First-principles data

With MS-B86bl, we obtain for the Ag_Fe defect (13-fold site) in epsilon-Fe5Al8 (1 of 10 replaced) (remark: doubtful: it includes the strain energy of another functional's geometry) a substitution energy of 0.75 eV.
Calculations on the Hf_Cd defect in CdCN2 (space group No. 166) (1 of 8 replaced) with HSE (remark: doubtful: it includes the strain energy of another functional's geometry) yield a substitution energy of -0.95 eV.
With vdW-DF-cx, we obtain for S substituting for Se (site 3 of 4) in RbSb2Se4 (space group P-1) (1 in 24) (remark: doubtful: it includes the strain energy of another functional's geometry) a substitution energy of -0.27 eV.
Calculations on the La_Sr defect in SrMg2Au (space group No. 63) (1 of 8 replaced) with r2SCAN+SOC (remark: doubtful: it includes the strain energy of another functional's geometry) yield a substitution energy of -0.16 eV.
Calculations on the In_Sn defect in SnGeSi10 (space group No. 156) (1 of 4 replaced) with MACE-MPA-0 (machine-learned potential) yield a substitution energy of 0.37 eV.
With HSE, we obtain for the Pd_Sn defect in fluorite-type PtSn2 (1 of 16 replaced) (remark: doubtful: it includes the strain energy of another functional's geometry) a substitution energy of -0.23 eV.
Calculations on Mn substituting for Ti in TiRhAs (space group Pnma) (1 in 8) with PET-OMat-S (machine-learned potential) yield a substitution energy of 1.76 eV.
Calculations on the P_S defect in In6Se5S (space group No. 156) (1 of 4 replaced) with rVV10 (remark: doubtful) yield a substitution energy of 1.72 eV.